Computed values

Q: What does r2SCAN give for an O atom (bonded to 1 In and 2 Ga; 1.83 Å from the defect) at an O vacancy (charge +2; the missing O was bonded to 2 In and 1 Ga; nearest metals Ga at 1.7 Å, In at 2.5 Å, In at 2.7 Å, Zn at 3.1 Å and In at 3.4 Å) in reduced-density amorphous InGaZnO4 (ρ = 4.75 g cm⁻³) (remark: not checked against measurements; a learned potential made the glass; without the cell's charged background, about 0.2 eV higher per unit of positive charge; with the core hole its sign may differ)?
A: The initial-state contribution to the O 1s binding energy shift from the average over O atoms in the defect-free film is 0.35 eV and the O 1s binding energy shift without final-state effects, relative to the same atom in the absence of the defect is 0.21 eV.